Compound	Space group	System	Functional	Work function [eV]
Ca4Ag3Sn	R-3m	(10-11) surface, ending in Ca over Ag, Ca and Sn	r²SCAN	2.67
Hf₄ZrC₄	I4/m, no. 87	(110) slab, Zr termination above HfC	r²SCAN	2.69
TlCu₂S₂	I4/mmm, no. 139	(103) slab, Cu termination above S	r²SCAN	4.88
Cu₂GaAlTe₄	I4̄2m, no. 121	(101) slab, Ga termination above Te	r2SCAN+rVV10	4.99
CrPd₅As	P4/mmm, no. 123	(100) slab, CrPd₂ termination above Pd₃As	r²SCAN	4.49
Nb₄Fe₂N	Fd3̄m, no. 227	(100) slab, Nb termination above 2 Fe	r²SCAN	3.90
YB₂C₂	P4/mbm, no. 127	(100) slab, B termination above C	r²SCAN	5.85
GdRhIn₂	Cmcm, no. 63	(001) slab, In termination above GdRh	r²SCAN	4.05
C15 GdFe₂	Fd3̄m, no. 227	(111) slab, half a plane of Fe termination above Gd	r²SCAN	2.78
Ti6InSn	Amm2	(100) surface, ending in Ti3In over Ti3Sn	r²SCAN	4.26
YNiGe2	Cmcm	(131) surface, ending in Ni over Ge	r²SCAN	4.10
Sc₂Al	P6₃/mmc, no. 194	(101̄0) slab, half a plane of Sc termination above ScAl	r²SCAN	3.42
MgHfZrPd	P4mm	(101) surface, ending in Pd over Mg	r²SCAN	4.07
ScGa₂	Imma, no. 74	(011) slab, Ga termination above ScGa	r²SCAN	4.49
Sc₈C₄N	R3̄m, no. 166	(011̄2) slab, 2 Sc termination above C₂N	r²SCAN	3.13
SrMg₂InGe	I4mm, no. 107	(103) slab, Mg termination above In	r²SCAN	3.63
Cr₂TiS₄	C2/m, no. 12	(001) slab, S termination above Ti	r²SCAN	4.87
Ge2SbS3	P21/m	(100) surface, ending in S over Sb	r2SCAN+rVV10	4.83
Nd2AlGe6	C2/m	(11-1) surface, ending in 3 Ge over 2 Nd	r²SCAN	4.14
DyCoGa₅	P4/mmm, no. 123	(100) slab, DyCoGa₂ termination above 3 Ga	r²SCAN	4.08
Ti2MoSn	P4/mmm	(001) surface, ending in half a plane of Sn over Ti	r²SCAN	4.80
Sc₃ZrAl₈	R3m, no. 160	(101̄1) slab, half a plane of Al termination above Sc, 3 Al and Zr	r²SCAN	3.91
Fe₂Al₃Si	Fd3̄m, no. 227	(110) slab, half a plane of Fe termination above 2 Al	r²SCAN	4.36
ScTi₂N	Cmmm, no. 65	(110) slab, Ti termination above N	r²SCAN	3.11
Zr5MnSb3	P-62m	(0001) surface, ending in half a plane of Zr over Mn	r²SCAN	3.34
NdCu4Al8	I4/mmm	(101) surface, ending in Al over Cu2Al2	r²SCAN	4.33
Os₄Al₁₃	C2/m, no. 12	(712̄) slab, Os₄Al₁₃ termination above Os₄Al₁₃	r²SCAN	4.58
Sc₅Si₃	P6₃/mcm, no. 193	(101̄0) slab, ScSi termination above Sc	r²SCAN	3.27
CoNi4	R-3m	(10-11) surface, ending in Ni over Ni and Co	r²SCAN	4.60
Ta₂AuAl	I4/mmm, no. 139	(101) slab, Ta termination above Al	r²SCAN	3.07
Y₅PdAl₄	P4/mmm, no. 123	(001) slab, Y termination above Pd	r²SCAN	3.29
ScInGa₂	P4/mmm, no. 123	(100) slab, ScGa termination above InGa	r²SCAN	3.48